With r²SCAN, we obtain for Y6CP2 (P21/c) an electrons per atom (filled shells, Y 4d) of 2.0, an electrons per atom (filled shells, C 2p) of 3.3, a band centre from the Fermi level (filled shells, C 2p) of -2.28 eV, an electrons per atom (filled shells, P 3p) of 3.9 and a band centre from the Fermi level (filled shells, P 3p) of -3.44 eV.
Calculations on Co$_{2}$Ga$_{2}$Sn (P$\bar{3}$m1) with r²SCAN yield an electrons per atom (filled shells, Co 3d) of 8.0, a band centre from the Fermi level (filled shells, Co 3d) of -1.59 eV, an electrons per atom (filled shells, Ga 4s) of 1.1, a band centre from the Fermi level (filled shells, Ga 4s) of -6.82 eV, an electrons per atom (filled shells, Ga 4p) of 2.2 and a band centre from the Fermi level (filled shells, Ga 4p) of -3.88 eV.
Calculations on Co$_{2}$GeSi (P2$_{1}$) with r²SCAN yield an electrons per atom (filled shells, Co 3d) of 8.1, a band centre from the Fermi level (filled shells, Co 3d) of -2.03 eV, an electrons per atom (filled shells, Ge 4s) of 1.3, a band centre from the Fermi level (filled shells, Ge 4s) of -9.88 eV, an electrons per atom (filled shells, Ge 4p) of 2.9 and a band centre from the Fermi level (filled shells, Ge 4p) of -5.23 eV.
With r²SCAN+U, we obtain for CaCu$_{2}$F$_{6}$ (I4/mmm) an electrons per atom (filled shells, Cu 3d) of 9.1, a band centre from the valence band top (filled shells, Cu 3d) of -2.96 eV, an electrons per atom (filled shells, F 2p) of 5.7 and a band centre from the valence band top (filled shells, F 2p) of -2.83 eV.
Calculations on Au$_{3}$PtSc$_{4}$ (Pmm2) with r²SCAN yield an electrons per atom (filled shells, Sc 3d) of 1.8, a band centre from the Fermi level (filled shells, Sc 3d) of -2.27 eV, an electrons per atom (filled shells, Pt 5d) of 9.0, a band centre from the Fermi level (filled shells, Pt 5d) of -3.55 eV, an electrons per atom (filled shells, Au 5d) of 9.6 and a band centre from the Fermi level (filled shells, Au 5d) of -5.34 eV.
Calculations on Ta2VRh (P4/mmm) with r²SCAN yield an electrons per atom (filled shells, Ta 5d) of 3.9, a band centre from the Fermi level (filled shells, Ta 5d) of -2.67 eV, an electrons per atom (filled shells, V 3d) of 4.0, a band centre from the Fermi level (filled shells, V 3d) of -1.59 eV, an electrons per atom (filled shells, Rh 4d) of 8.2 and a band centre from the Fermi level (filled shells, Rh 4d) of -3.71 eV.
With r²SCAN+rVV10, we obtain for FrNaS (P4/nmm) an electrons per atom (filled shells, S 3p) of 5.4 and a band centre from the valence band top (filled shells, S 3p) of -0.56 eV.
Calculations on F$_{6}$FeNa (P4$_{2}$nm) with r²SCAN+U yield an electrons per atom (filled shells, Fe 3d) of 5.4, a band centre from the valence band top (filled shells, Fe 3d) of -5.17 eV, an electrons per atom (filled shells, F 2p) of 5.5 and a band centre from the valence band top (filled shells, F 2p) of -1.59 eV.
With r²SCAN, we obtain for TlAgSeO4 (I-4) an electrons per atom (filled shells, Se 4p) of 1.4, a band centre from the valence band top (filled shells, Se 4p) of -6.34 eV, an electrons per atom (filled shells, O 2p) of 4.9 and a band centre from the valence band top (filled shells, O 2p) of -3.28 eV.
With r²SCAN, we obtain for Ag$_{4}$Au$_{3}$Ge (Immm) an electrons per atom (filled shells, Ge 4p) of 3.0 and a band centre from the Fermi level (filled shells, Ge 4p) of -3.58 eV.
With r²SCAN, we obtain for Sb$_{2}$Ti$_{5}$V (P$\bar{4}$m2) an electrons per atom (filled shells, Ti 3d) of 3.1, a band centre from the Fermi level (filled shells, Ti 3d) of -1.32 eV, an electrons per atom (filled shells, V 3d) of 4.0, a band centre from the Fermi level (filled shells, V 3d) of -1.40 eV, an electrons per atom (filled shells, Sb 5s) of 1.5 and a band centre from the Fermi level (filled shells, Sb 5s) of -10.68 eV.
Calculations on CGaScZr$_{2}$ (P4/mmm) with r²SCAN yield an electrons per atom (filled shells, Ga 4p) of 2.6, a band centre from the Fermi level (filled shells, Ga 4p) of -2.17 eV, an electrons per atom (filled shells, C 2p) of 3.4 and a band centre from the Fermi level (filled shells, C 2p) of -3.37 eV.
With r²SCAN, we obtain for Au2SnGe (R-3m) an electrons per atom (filled shells, Ge 4s) of 1.8, a band centre from the Fermi level (filled shells, Ge 4s) of -8.26 eV, an electrons per atom (filled shells, Ge 4p) of 2.7 and a band centre from the Fermi level (filled shells, Ge 4p) of -3.65 eV.
With r²SCAN, we obtain for PtSn2 (Pnnm) an electrons per atom (filled shells, Pt 5d) of 9.0, a band centre from the Fermi level (filled shells, Pt 5d) of -3.64 eV, an electrons per atom (filled shells, Sn 5s) of 1.6, a band centre from the Fermi level (filled shells, Sn 5s) of -7.09 eV, an electrons per atom (filled shells, Sn 5p) of 2.4 and a band centre from the Fermi level (filled shells, Sn 5p) of -3.09 eV.
With r²SCAN+rVV10, we obtain for AgAsLa$_{2}$ (Cmcm) an electrons per atom (filled shells, La 5d) of 2.1, a band centre from the Fermi level (filled shells, La 5d) of -2.02 eV, an electrons per atom (filled shells, La 4f) of 0.1, a band centre from the Fermi level (filled shells, La 4f) of -2.05 eV, an electrons per atom (filled shells, Ag 4d) of 9.8 and a band centre from the Fermi level (filled shells, Ag 4d) of -4.94 eV.
Calculations on Au$_{2}$GaLa$_{2}$ (P4/mbm) with r²SCAN yield an electrons per atom (filled shells, Ga 4s) of 1.4, a band centre from the Fermi level (filled shells, Ga 4s) of -5.69 eV, an electrons per atom (filled shells, Ga 4p) of 2.2 and a band centre from the Fermi level (filled shells, Ga 4p) of -1.65 eV.